First-principles data

Within r²SCAN+rVV10, the reaction [C6H6N]* + Ru(EtCp)(NC4H4) → EtCp* + [C6H6N]Ru(NC4H4) (Ru(EtCp)(NC4H4) = (ethylcyclopentadienyl)(pyrrolyl)ruthenium) at a full inhibitor layer of aniline (bound by aniline → C6H6N* + ½ H2; 4.5 per nm²) on bare (100) face of TiN (cell footprint 1.78 nm²) (remark: not checked against measurements; from a constrained structure, not a true saddle; its electronic state is in doubt) is found to have a barrier height measured from the adsorbed state of 6.53 eV.

Within HSE06-D3(BJ)//r²SCAN+rVV10, the reaction Cl* + aniline → NHPh* + HCl on Cl-terminated monoclinic HfO2(-111) (2.3 terminal and 6.9 bridging Cl nm⁻²) (cell footprint 1.31 nm²) (remark: r2SCAN+rVV10 missed its lab check on barriers; a lower path may exist; includes the strain of a crowded layer; the saddle may be that of another motion) is found to have a barrier height measured from the adsorbed state of 1.44 eV and an apparent barrier (transition state vs. separated reactants) of 0.69 eV.